Relaxed structures from a DFT study of interstitial H near the interface of Si2N2O on Si(001)

They can include metastable forms and reference structures, such as a clean host or a free molecule. Learned potentials proposed many of the starting structures, and made any amorphous part.

A periodic cell (H9N50O25Si161, net moment 1 μB), relaxed in r2SCAN:
245
Lattice="11.5491 0 0 0 11.5491 0 -0.0578 0.2343 28.0609" pbc="T T T"
O 7.357 7.486 0.099
N 11.324 0.224 0.171
N 3.498 3.323 0.358
Si 9.489 3.903 0.728
Si 6.537 11.475 0.684
Si 1.381 0.32 0.903
Si 5.099 3.69 0.926
Si 5.894 7.632 0.875
Si 1.352 7.761 0.918
Si 9.697 0.088 0.993
Si 10.472 7.8 0.992
Si 2.077 4.013 1.152
Si 1.894 9.799 2.043
Si 5.813 1.803 2.106
Si 9.621 5.863 2.079
Si 5.958 9.641 2.106
Si 5.587 5.703 2.181
Si 9.523 2.055 2.251
Si 9.751 9.664 2.255
Si 1.67 2.075 2.416
Si 1.918 5.975 2.368
Si 7.642 5.81 3.441
Si 3.895 9.752 3.378
Si 3.806 1.914 3.486
Si 7.622 1.984 3.59
Si 11.469 5.771 3.598
Si 7.783 9.614 3.573
Si 0.088 9.74 3.619
Si 11.356 2.034 3.741
Si 3.827 5.925 3.687
Si 3.825 0.04 4.885
Si 3.829 3.878 4.87
Si 7.667 3.935 4.894
Si 7.678 7.698 4.913
Si 11.529 7.759 4.921
Si 3.865 7.891 4.915
Si 7.694 11.578 4.912
Si 11.507 0.069 5.014
Si 11.471 3.941 5.046
Si 5.739 3.934 6.248
Si 1.922 0.069 6.295
Si 5.753 0.057 6.255
Si 1.922 3.893 6.27
Si 9.537 3.932 6.335
Si 9.599 7.746 6.296
Si 1.921 7.781 6.271
Si 5.765 7.798 6.299
Si 9.573 11.592 6.335
Si 1.916 1.994 7.649
Si 5.756 2.005 7.605
Si 1.932 5.825 7.61
Si 5.731 5.839 7.633
Si 1.895 9.695 7.65
Si 9.577 1.992 7.664
Si 9.581 5.838 7.684
Si 5.756 9.719 7.658
Si 9.571 9.671 7.677
Si 3.843 2.02 8.99
Si 7.651 2.003 9.011
Si 11.524 2 8.996
Si 0.003 5.802 8.981
Si 3.817 5.814 9.011
Si 7.644 5.83 9.022
Si 3.825 9.711 9.015
Si 7.653 9.715 9.047
Si 11.524 9.689 9.014
Si -0.002 7.724 10.321
Si 3.82 7.752 10.328
Si 3.831 0.121 10.359
Si 7.654 0.112 10.4
Si 11.526 0.09 10.361
Si -0.012 3.901 10.396
Si 3.812 3.901 10.413
Si 7.655 3.901 10.409
Si 7.638 7.761 10.355
Si 9.606 7.727 11.634
Si 9.605 0.103 11.718
Si 1.909 0.164 11.714
Si 5.715 7.721 11.703
Si 1.912 7.758 11.689
Si 5.723 0.124 11.761
Si 1.889 3.897 11.806
Si 5.729 3.879 11.784
Si 9.604 3.89 11.756
Si 1.901 9.743 12.947
Si 9.612 9.654 12.944
Si 5.689 9.674 12.979
Si 5.741 5.812 13.111
Si 1.919 5.869 13.106
Si 9.564 5.856 13.052
Si 5.718 2.006 13.24
Si 9.647 1.979 13.167
Si 1.885 1.996 13.251
Si 7.654 9.541 14.208
Si 3.769 9.698 14.336
Si -0.007 9.83 14.269
Si 11.488 5.981 14.377
Si 7.726 1.935 14.523
Si 3.844 5.802 14.508
Si 7.669 5.775 14.471
Si 3.789 1.986 14.695
Si 11.509 2.034 14.679
Si 11.496 7.992 15.642
Si 7.654 11.369 15.594
Si 7.575 7.747 15.737
Si 3.77 7.805 15.719
Si -0.006 4.173 15.832
Si 7.812 3.882 15.897
Si 3.804 11.452 15.899
Si 11.431 11.496 15.933
Si 3.813 3.995 16.071
Si 9.539 8.229 16.896
Si 5.841 10.694 16.896
Si 1.82 7.87 17.037
Si 5.632 8.188 17.075
Si 5.892 3.667 17.219
Si 1.831 11.132 17.226
Si 9.363 11.122 17.162
Si 9.731 4.406 17.303
Si 1.806 4.613 17.282
O 9.286 1.013 18.001
N 1.687 6.288 18.013
N 1.894 9.455 17.973
N 9.104 9.591 18.066
N 6.082 2.197 18.274
H 10.07 3.367 18.3
Si 9.738 6.57 18.424
O 1.49 3.522 18.498
O 5.272 7.29 18.475
N 1.931 0.662 18.605
N 6.297 4.698 18.628
Si 6.159 0.498 18.723
N 8.25 7.148 19.097
Si 1.724 2.214 19.413
Si 5.513 5.981 19.435
Si 8.849 1.464 19.482
Si 6.64 3.27 19.507
Si 8.302 8.845 19.477
Si 1.054 6.449 19.618
N 11.008 7.02 19.634
H 3.057 7.782 19.63
N 4.86 11.217 19.624
Si 3.325 0.362 19.706
Si 1.627 9.538 19.652
N 7.501 0.478 19.878
H 7.93 6.668 19.933
N 3.371 2.068 19.959
N 8.238 3.019 19.975
N 4.102 5.169 20.024
O 6.824 9.383 19.954
O 0.084 9.602 20.08
N 2.245 7.915 20.25
O 10.126 1.171 20.44
N 2.505 10.65 20.605
Si 4.117 3.423 20.668
Si 10.826 8.343 20.737
O 5.706 3.138 20.85
N 1.331 5.324 20.811
O 6.287 6.472 20.845
Si 5.533 10.027 20.763
N 0.808 2.488 20.937
N 9.224 8.758 20.956
Si 2.993 5.471 21.275
N 4.748 8.588 21.451
Si 7.507 0.338 21.593
Si 10.843 2.068 21.591
Si 8.432 3.266 21.689
O 10.046 3.499 21.784
Si 1.337 3.884 21.806
N 3.053 3.878 21.885
Si 3.141 8.15 21.909
N 6.043 11.136 22.004
H 7.691 4.436 22.137
Si 5.941 7.438 22.129
O 0.027 8.119 22.166
Si 2.417 10.803 22.281
N 8.732 10.977 22.328
N 8.044 1.768 22.494
N 3.043 6.59 22.546
Si 8.695 9.296 22.49
O 3.624 0.19 22.694
N 7.181 8.476 22.77
O 1.072 11.431 22.853
N 2.579 9.285 23.004
Si 5.139 0.333 23.224
N 10.753 1.427 23.214
Si 9.142 0.713 23.415
N 5.166 2.043 23.385
N 0.805 4.252 23.441
H 6.046 2.536 23.456
N 5.382 6.379 23.472
Si 11.114 8.047 23.739
H 6.81 8.795 23.666
Si 0.807 1.097 23.901
O 7.943 6.049 23.864
N 10.527 6.483 23.936
N 9.77 9.124 23.896
N 2.199 2.128 23.96
Si 3.782 5.966 24.024
Si 3.871 2.601 24.318
Si 11.312 5.087 24.43
N 3.493 4.311 24.452
Si 6.528 5.952 24.624
Si 1.884 3.679 24.692
Si 2.172 9.368 24.674
Si 9.205 5.926 24.826
N 0.887 8.194 24.84
N 5.392 11.351 24.815
N 8.523 11.55 24.899
N 9.869 4.338 25.014
H 1.734 10.695 24.976
H 5.233 10.398 25.114
O 6.545 4.449 25.222
Si 9.227 10.025 25.274
N 3.22 6.787 25.425
O 0.564 0.724 25.458
O 3.444 9.302 25.742
O 6.438 7.101 25.778
N 0.686 5.511 25.865
Si 1.52 6.968 25.887
N 4.121 2.063 25.976
Si 5.41 0.959 26.083
N 6.857 1.937 26.137
O 8.094 9.168 26.079
O 8.915 6.665 26.243
N 9.786 1.727 26.314
N 1.626 3.223 26.346
O 10.433 10.482 26.27
Si 8.252 0.964 26.372
Si 9.753 3.421 26.45
Si 10.976 0.476 26.553
Si 6.869 3.604 26.603
Si 7.706 7.695 26.608
Si 3.548 7.952 26.669
Si 2.937 2.419 27.16
Si 0.793 4.404 27.274
N 8.361 3.871 27.362
N 1.985 7.671 27.395
O 5.446 11.636 27.462
O 5.767 4.217 27.57
H 10.011 8.183 27.64
N 10.778 3.976 27.692
O 4.723 8.04 27.73
O 2.403 0.994 27.789
N 8.139 0.272 28

A periodic cell (H9N50O25Si161, net moment 1 μB), relaxed in r2SCAN:
245
Lattice="11.5491 0 0 0 11.5491 0 -0.0578 0.2343 28.0609" pbc="T T T"
O 7.35 7.443 0.106
N 11.322 0.219 0.186
N 3.498 3.326 0.351
Si 9.491 3.912 0.735
Si 6.536 11.479 0.712
Si 1.38 0.321 0.913
Si 5.096 3.695 0.928
Si 5.891 7.616 0.881
Si 1.355 7.758 0.913
Si 9.699 0.098 1.014
Si 10.473 7.811 0.994
Si 2.077 4.022 1.142
Si 1.902 9.803 2.039
Si 5.819 1.821 2.118
Si 9.623 5.878 2.083
Si 5.964 9.638 2.109
Si 5.586 5.704 2.198
Si 9.531 2.075 2.262
Si 9.757 9.675 2.264
Si 1.673 2.092 2.416
Si 1.92 5.983 2.369
Si 7.647 5.837 3.449
Si 3.903 9.778 3.374
Si 3.81 1.953 3.491
Si 7.629 2.022 3.599
Si 11.473 5.801 3.602
Si 7.789 9.64 3.577
Si 0.099 9.766 3.617
Si 11.365 2.072 3.748
Si 3.826 5.952 3.694
Si 3.838 0.075 4.878
Si 7.704 0.063 4.909
Si 3.833 3.915 4.884
Si 7.681 3.973 4.909
Si 7.688 7.731 4.918
Si -0.008 7.794 4.922
Si 3.875 7.929 4.911
Si 11.52 0.104 5.008
Si 11.482 3.98 5.056
Si 1.937 0.121 6.284
Si 5.765 0.106 6.25
Si 9.586 0.092 6.327
Si 1.93 3.95 6.286
Si 5.75 3.986 6.256
Si 1.937 7.838 6.265
Si 5.775 7.849 6.298
Si 9.612 7.8 6.295
Si 9.553 3.987 6.351
Si 1.93 2.042 7.647
Si 5.772 2.054 7.604
Si 1.948 5.898 7.613
Si 5.746 5.899 7.636
Si 1.915 9.757 7.641
Si 9.595 2.039 7.664
Si 9.603 5.906 7.693
Si 9.587 9.729 7.675
Si 5.772 9.774 7.656
Si -0.005 2.058 8.996
Si 3.858 2.08 8.984
Si 7.67 2.063 9.008
Si 0.027 5.915 8.99
Si 3.833 5.892 9.012
Si 7.663 5.908 9.023
Si -0.002 9.772 9.001
Si 3.841 9.784 9.01
Si 7.671 9.787 9.043
Si 0.023 3.99 10.35
Si 0.022 7.849 10.347
Si 3.836 7.836 10.327
Si 0.003 0.151 10.373
Si 3.852 0.19 10.362
Si 7.675 0.179 10.406
Si 3.831 3.97 10.394
Si 7.683 3.974 10.391
Si 7.66 7.843 10.358
Si 1.939 0.233 11.728
Si 9.628 0.181 11.727
Si 9.655 4.004 11.702
Si 5.731 7.823 11.697
Si 1.948 7.88 11.713
Si 9.62 7.87 11.653
Si 5.743 0.213 11.765
Si 1.904 3.985 11.772
Si 5.751 3.963 11.756
Si 9.628 5.965 13.004
Si 1.976 9.849 13.027
Si 5.696 9.77 12.995
Si 9.58 9.773 13.027
Si 9.735 2.104 13.099
Si 5.754 5.904 13.067
Si 1.924 5.955 13.067
Si 1.902 2.094 13.221
Si 5.751 2.107 13.231
Si 7.586 9.715 14.322
Si 0.019 9.863 14.279
Si 7.828 2.133 14.421
Si 3.843 5.906 14.441
Si 7.717 5.937 14.359
Si -0.026 6.027 14.379
Si 3.865 9.836 14.457
Si -0.002 2.091 14.674
Si 3.789 2.129 14.665
Si 7.725 11.656 15.595
Si 7.592 7.818 15.731
Si 3.773 7.851 15.723
Si -0.001 8.021 15.658
Si 7.89 4.092 15.776
Si 0.042 4.213 15.841
Si 11.487 11.523 15.921
Si 3.825 4.145 16.024
Si 3.842 11.669 15.979
Si 9.567 8.239 16.881
Si 5.971 0.677 17.007
Si 5.964 3.889 17.046
Si 1.859 7.851 17.088
Si 5.631 7.945 17.104
Si 9.421 11.142 17.125
Si 9.751 4.472 17.264
Si 1.833 4.63 17.328
Si 1.848 11.095 17.255
H 5.721 9.387 17.535
N 6.133 2.259 17.801
O 9.352 0.967 18.039
N 1.695 6.285 18.048
N 1.927 9.429 17.993
N 9.07 9.621 18.033
H 9.961 3.376 18.229
Si 9.779 6.587 18.439
O 1.586 3.443 18.477
O 5.29 7.077 18.472
N 1.909 0.58 18.64
N 6.36 4.611 18.613
Si 6.363 11.065 18.945
N 8.253 7.157 19.074
Si 6.623 3.051 19.277
Si 1.738 2.134 19.421
Si 8.351 8.835 19.447
Si 8.859 1.324 19.511
Si 5.548 5.827 19.473
Si 3.314 0.226 19.714
Si 1.112 6.5 19.697
N 11.006 6.986 19.675
Si 1.64 9.408 19.692
N 4.797 10.893 19.653
O 6.763 9.48 19.786
N 7.539 0.314 19.933
N 8.197 2.857 19.886
H 7.928 6.675 19.909
N 3.377 1.918 19.989
O 0.053 9.6 20.009
N 4.173 4.998 20.062
N 2.079 7.862 20.365
O 10.113 1.055 20.498
O 5.716 2.85 20.64
N 2.479 10.569 20.646
Si 4.142 3.271 20.67
Si 10.836 8.356 20.731
N 1.37 5.234 20.769
N 0.781 2.433 20.922
O 6.316 6.392 20.858
N 9.206 8.772 20.945
Si 5.39 9.871 20.936
Si 3.023 5.356 21.261
N 4.701 8.431 21.518
Si 10.818 2.021 21.593
Si 8.353 3.179 21.598
Si 7.471 0.26 21.654
O 9.965 3.427 21.724
Si 1.338 3.823 21.784
Si 3.012 8.025 21.85
N 3.058 3.756 21.875
H 7.596 4.355 22.007
N 5.989 11.055 22.047
Si 5.913 7.318 22.154
O 11.5 8.182 22.204
Si 2.371 10.712 22.313
N 8.686 10.92 22.409
N 7.993 1.714 22.489
N 3.023 6.474 22.54
Si 8.683 9.243 22.514
N 7.127 8.457 22.697
O 3.578 11.646 22.763
O 1.027 11.364 22.872
N 2.562 9.186 23.009
N 10.725 1.405 23.229
Si 5.09 0.28 23.269
Si 9.116 0.692 23.443
N 5.128 1.995 23.365
N 0.78 4.194 23.421
H 6.02 2.462 23.48
N 5.369 6.287 23.486
H 6.671 8.919 23.488
Si 11.086 8.035 23.771
Si 0.78 1.041 23.91
O 7.93 6.029 23.857
N 10.522 6.455 23.922
N 9.712 9.07 23.949
N 2.17 2.07 23.974
Si 3.755 5.905 24.021
Si 3.839 2.555 24.316
Si 11.301 5.053 24.408
N 3.461 4.257 24.453
Si 6.524 5.906 24.636
Si 1.852 3.629 24.687
Si 2.182 9.313 24.672
Si 9.198 5.909 24.817
N 0.861 8.176 24.87
N 5.389 11.325 24.857
N 8.502 11.546 24.935
N 9.856 4.319 25.015
H 1.781 10.658 24.957
O 6.559 4.405 25.227
H 5.197 10.382 25.173
Si 9.18 10.007 25.308
N 3.207 6.748 25.418
O 0.541 0.661 25.466
N 0.682 5.475 25.843
O 6.423 7.058 25.785
O 3.45 9.257 25.75
Si 1.508 6.936 25.886
N 4.113 2.042 25.98
Si 5.403 0.946 26.114
O 8.038 9.163 26.112
N 6.846 1.924 26.166
O 8.911 6.665 26.227
N 9.782 1.718 26.335
O 10.387 10.461 26.308
Si 8.246 0.961 26.403
N 1.606 3.188 26.351
Si 9.748 3.413 26.459
Si 10.959 0.45 26.57
Si 6.867 3.59 26.624
Si 7.686 7.67 26.611
Si 3.547 7.904 26.669
Si 2.931 2.409 27.163
Si 0.789 4.389 27.265
N 8.359 3.864 27.378
N 1.983 7.629 27.398
O 5.434 11.636 27.498
O 5.767 4.233 27.575
H 10.002 8.19 27.644
N 10.774 3.983 27.696
O 4.718 8.001 27.737
O 2.408 0.987 27.804
N 8.135 0.278 28.031
